Calculations on Y on Hf's site next to Zr on Hf's site in monoclinic HfO2 (P21/c) (charge -1) with r2SCAN (remark: such values missed their lab check, which had only other elements) yield an initial-state Hf 4f binding-energy shift from the perfect crystal (one atom 2.7 Å from the defect's centre) of -0.26 eV.
With HSE06-D3//r2SCAN+rVV10, we obtain for MgCp2 adsorbed on bare monoclinic ZrO2(-111) (molecularly adsorbed at 0.75 per nm²) (remark: not checked against measurements; partly dissociated, with a bond stretched by over 18%) an adsorption energy (negative if bound) of -2.79 eV.
With rev-vdW-DF2, we obtain for an ordered monolayer of the thiol C12H26S (R-SH → RS* + ½ H2, R = dodecyl) on bare CoSi2(111), ending in a Si-Co-Si trilayer (5.47 molecules per nm², 2 per cell) a number of gauche bonds in the tails of 0 per cell, a mean number of bonds to the surface of 2 per molecule, a mean bond length from the molecule's S to the surface's Si of 2.22 Å and a mean bond length from the molecule's S to the surface's Co of 2.29 Å.
Calculations on an O atom (neighbours Ga at 1.83 Å (which has 4 O), Zn at 1.88 Å (4 O), Zn at 1.92 Å (4 O); 3.75 Å from the defect) at an O vacancy (charge +2; the missing O was bonded to 1 Ga and 2 Zn; nearest metals Zn at 2.4 Å, Ga at 2.4 Å, Zn at 3.0 Å, Zn at 3.2 Å and Zn at 3.5 Å) in amorphous gallium zinc oxide with an atomic Ga:Zn ratio of 1:2 (broadening of 1 eV, energy axis shifted so the ZnO peak matches experiment) with r2SCAN with a full core hole (remark: such values missed their lab check; a learned potential made the glass) yield an onset of the O K-edge absorption (where the cross-section reaches 0.25 Mb) of 532.08 eV, a centroid of the O K-edge absorption (over 528 to 548 eV) of 538.74 eV, a peak energy of the O K-edge absorption (1st of 3 peaks) of 536.6 eV, a peak energy of the O K-edge absorption (2nd of 3 peaks) of 539.1 eV and a peak energy of the O K-edge absorption (3rd of 3 peaks) of 544.8 eV.
With r2SCAN+rVV10, we obtain for the etch step (*NH)2(*O)Si(OH) + H2O(g) + H2O(g) → (*NH)(*O)Si(OH)2 + *NH2 + H2O(g) (H2O breaking the Si-N back bond, with a second H2O as the proton's relay) on non-crystalline Si2N2O with functional groups at areal densities of 1.7 nm⁻² (NH2), 3.4 nm⁻² (OH) and 3.4 nm⁻² (NH) (Si center, neighbors before reaction O (1.62 Å), O (1.66 Å), N (1.70 Å) and N (1.73 Å), scission of the 1.73 Å bond, 1.18 nm² cell) (remark: its edge-sharing tetrahedra may be unusually reactive; one patch of a glass that a learned potential made; one site of one small amorphous model; the surface is metastable, as it has a lower form) a computed gap of the thin slab with its surface states (after the step, with any gaseous product gone) of 4.49 eV.
With r2SCAN+rVV10 on rescaled r2SCAN geometries, we obtain for P trapped at a vacancy of Si in MoSi2 (I4/mmm) (P next to 5 Mo and 9 Si, including the vacancy's formation, P taken from PH3 with release of H2, removed Si referred to the pure element) (remark: not checked against measurements; vacancy energies converge slowly with the cell's size in this crystal) a solution energy (without zero-point energy) of 0.14 eV and a solution energy (with zero-point energy from r2SCAN) of -0.05 eV.
With r2SCAN, we obtain for O substituting for N at the cation-centred (111) coherent twin boundary in ZrN (#225) (remark: not checked against measurements; the reference site may not be converged) a segregation energy (on the site nearest the fault plane, negative if bound) of -0.036 eV and a change in the fault energy per 1% of sites (estimated for a dilute random solution) of -0.1 mJ/m².
Calculations on one Pt adatom at the A step of Os(0001), the step with a square microfacet with RPBE yield an energy at the step's foot relative to the terrace of -1.153 eV.
Calculations on electron-impact ionization of the gaseous pyridine adduct of NbCl5 with loss of neutral pyridine, giving NbCl5⁺ and 2 electrons (py: pyridine) with r2SCAN-D4//ωB97X-D3(BJ) (remark: not checked against measurements) yield a thermochemical threshold energy at 0 K of 11.11 eV.
With PBEsol on r2SCAN geometries, we obtain for Ca in solid solution in Nb2N (#162) (chemical potentials bounded by the elemental phases or spontaneous vacancy formation, competing compounds not considered) (remark: the same calculation in r2SCAN missed its lab check) an equilibrium activation energy of diffusion by Nb vacancies, from its most stable site (Nb-rich) of 6.46 eV and an equilibrium activation energy of diffusion by Nb vacancies, from its most stable site (N-rich) of 4.85 eV.
Calculations on MoCp2Cl2 adsorbed on Mo(110) precovered with 5.7 CH3 per nm² (surface cell area 1.75 nm²) with RPBE//rev-vdW-DF2 (remark: the same calculation in rev-vdW-DF2 missed its lab check on clean surfaces; an adsorbed state may be short-lived; it may split as it lands) yield a change in adsorption energy from the clean surface (positive if weaker) of 2.31 eV.
With optB88-vdW//rev-vdW-DF2, we obtain for H transfer from HCOOH* to dmap*, giving Hdmap* and HCOO*, on Ni(111) (Hdmap: 1-dimethylamino-2-propanol, dmap: 1-dimethylamino-2-propoxide) (remark: the same calculation in rev-vdW-DF2 missed its lab check; no saddle was found on the path) an energy of the proposed path's top above the separately adsorbed reactants of 0.42 eV.
With r2SCAN, we obtain for polar Pca2₁ ZrO2 containing Ga on 6.25% of cation sites together with compensating O-site vacancies on 1.56% of O sites (Zr30Ga2O63 SQS supercell, one configuration, matched to the polar phase's (001) plane at +1% biaxial strain, own lowest-energy orientation) (remark: not checked against measurements) an energy relative to the polar Pca21 film of -4.3 meV per formula unit.
With HSE06 on r2SCAN geometries, we obtain for an In atom (neighbours O at 2.12, 2.15 and 2.17 Å; H at 1.78 Å; nearest metal Ga at 3.34 Å; 1.78 Å from the defect) at an O vacancy with one H 2.6 Å away (charge 0; as H on metal; the missing O was bonded to 4 In; the metals nearest to the vacant site are In at 2.1 Å, In at 2.2 Å, In at 2.6 Å, In at 2.7 Å and Ga at 3.6 Å) in InGaZnO4 in a low-density amorphous state at 5.53 g/cm³ (remark: not checked against measurements; a learned potential made the glass; this method's Ga and In couplings were 30 to 70% too small in two measured radicals; the isotropic part lacks core polarization; this form is never the stable one in HSE06) an isotropic ¹¹⁵In hyperfine coupling of 642 MHz, a principal ¹¹⁵In hyperfine value (smallest in size) of 573 MHz, a principal ¹¹⁵In hyperfine value (middle in size) of 574 MHz and a principal ¹¹⁵In hyperfine value (largest in size) of 779 MHz.
Calculations on a single H atom inserted into amorphous Ru70Ta30 (one supercell, rate-limiting saddle of the lowest-barrier percolating path, Ru at 1.70 and 1.76 Å and Ta at 1.98 Å nearby, without ZPE) with r2SCAN (remark: this method missed its lab check on diffusion barriers; for H in metallic glasses such barriers are mostly above the measured ones; a learned potential made the glass) yield an activation energy of permeation (per atom, from H2 gas) of 0.34 eV and an activation energy of diffusion of 0.62 eV.
Calculations on one calcium atom on an unsupported 1T-phase HfS2 monolayer with one sulfur vacancy on the upper side with rev-vdW-DF2 on r2SCAN+rVV10 geometries (remark: not checked against measurements; assumes that the spin changes freely) yield a barrier to pass through the sheet from where it lands (from above) of 2.78 eV and a barrier to pass through the sheet from where it lands (from below) of 2.63 eV.